Formula & Space group & Method & Result \\
\hline
Na2LiAlAs2 & Ibam & HSE06 & theoretical band gap 2.0 eV \\
Ti₂Rh₂Zn₃ & C2/m & r2SCAN & real part of the relative permittivity at 633 nm 6.0; dielectric loss factor ε″ at 633 nm wavelength 23 \\
Eu₄P₂I₃ & P3̄m1 & r2SCAN+rVV10 & n(Eu 5d) per atom summed over filled states 1.5; n(Eu 4f) per atom summed over filled states 6.8; Eu 4f-band center vs. EF (occupied states) -0.28 eV; n(P 3p) per atom summed over filled states 3.9; P 3p-band center vs. EF (occupied states) -1.71 eV; n(I 5p) per atom summed over filled states 5.2 \\
C9H13N5S2 & P-1 & HSE06 & theoretical smallest valence-to-conduction band separation at the same k-point 3.91 eV; theoretical band-gap energy (incl. SOC) 3.85 eV \\
SrCr₂O₇ & P4₂/nmc & r2SCAN & theoretical band gap 2.8 eV \\
C₁₈H₁₇BrOTi & P1̄ & r2SCAN+rVV10 shifted to the HSE06 gap & 589 nm refractive index for polarization 39° off the c-axis 1.83; refractive index n at 36° from [100] (λ = 589 nm) 1.92; refractive index at 589 nm in a direction 41° from the b axis 2.05 \\
Ni₃Rh₁₃ & Amm2 & r2SCAN & nickel 3d density of states at the Fermi energy per eV per nickel atom 1.05; rhodium 4d density of states at the Fermi energy per eV per rhodium atom 1.15 \\
CuPO₄ & C2/c & r2SCAN & NN P–O separation 1.54 angstrom; NN Cu–O separation 1.82 angstrom \\